| Formula | Space group | System | Method | Maximum atomic displacement in the host lattice [Å] |
|---|---|---|---|---|
| copper(I) hexafluoroantimonate | Fm-3m | neutral copper interstitial (Cu_i), calculated in a cell of 32 atoms | r2SCAN | 0.135 |
| Ge11C | C2 | neutral germanium interstitial (Ge_i), calculated in a cell of 24 atoms | r2SCAN | 1.026 |